hydroxyl-covered monoclinic HfO₂(001) with a bridging OH density of 7.6 × 10¹⁴ cm⁻², C atom (in C6H17HfN2O; bonded to 3 H and N; one of 2 alike) of the adsorbed product of the step O-Hf(NEtMe)3* + H2O → O-Hf(NEtMe)2(OH)* + HNEtMe (earlier: Hf(NEtMe)4 binds at O-H and loses NEtMe as HNEtMe), areal coverage of 0.95 per square nanometer | PBEsol ΔSCF on r2SCAN+rVV10 geometries (remark: not checked against measurements; the product may have lower forms) | core-level C 1s binding-energy shift (relative to C bonded to 3 H and N in gaseous Hf(NEtMe)4): -0.48 eV
amorphous SiO2 with 4.1 OH per nm², C atom (in C12H33HfN4; bonded to 2 H, N and C; C-N 1.48 Å, C-C 1.52 Å) of reacted Hf(NEtMe)4 (turned into C12H33HfN4 (with H from the slab, on O)), coverage 0.69 per nm² | HSE06 ΔSCF on r2SCAN+rVV10 geometries (remark: not checked against measurements; one small patch, and a learned potential made the glass; the surface is metastable, as it has a lower form; other products may be lower) | core-level C 1s binding-energy shift (relative to C bonded to 2 H, N and C in gaseous Hf(NEtMe)4): 0.04 eV
bare Mo(110), C atom (bonded to 3 H and C) of intact adsorbed EtCOOH, coverage 0.89 per nm² | r2SCAN ΔSCF on r2SCAN+rVV10 geometries (remark: not checked against measurements) | core-level C 1s binding-energy shift (relative to C bonded to 3 H and C in gaseous EtCOOH, after adding the adsorbate-free surface's work function): -1.55 eV | initial-state part of the C 1s shift (relative to C bonded to 3 H and C in gaseous EtCOOH, after adding the adsorbate-free surface's work function): 0.74 eV | final-state (screening) part of the C 1s shift (relative to C bonded to 3 H and C in gaseous EtCOOH, after adding the adsorbate-free surface's work function): -2.29 eV
diamond cubic elemental silicon (No. 227), C-N pair (Cᵢ–N_Si), charge +1, atom: C with 4 Si at 1.86 to 2.04 Å, part of the defect | PBEsol ΔSCF on r2SCAN geometries (remark: such values missed their lab check; one k-point can split like atoms by about 0.3 eV) | core-level C 1s binding-energy shift (relative to C on Si's site at charge 0): 0.27 eV
bare (0001) surface of α-Al₂O₃, C atom (bonded to 2 H, O and C) of intact adsorbed EtOH, areal coverage of 0.73 per square nanometer | r2SCAN ΔSCF on r2SCAN+rVV10 geometries (remark: not checked against measurements) | core-level C 1s binding-energy shift (relative to C bonded to 2 H, O and C in gaseous EtOH): 0.24 eV | initial-state part of the C 1s shift (relative to C bonded to 2 H, O and C in gaseous EtOH): 1.24 eV | final-state (screening) part of the C 1s shift (relative to C bonded to 2 H, O and C in gaseous EtOH): -1.00 eV
Ru(0001) with one hcp-bound O atom per four top-layer Ru atoms (2×2 periodicity), C atom (bonded to 3 H and C; 2.4 Å above the adsorbate-free surface's top heavy atom) of intact adsorbed Si(OEt)4, areal coverage of 0.99 per square nanometer | r2SCAN ΔSCF on r2SCAN+rVV10 geometries (remark: not checked against measurements; the hole is probably overscreened in this small cell) | core-level C 1s binding-energy shift (relative to C bonded to 3 H and C in gaseous Si(OEt)4, after adding the adsorbate-free surface's work function): -0.37 eV | final-state (screening) part of the C 1s shift (relative to C bonded to 3 H and C in gaseous Si(OEt)4, after adding the adsorbate-free surface's work function): -1.67 eV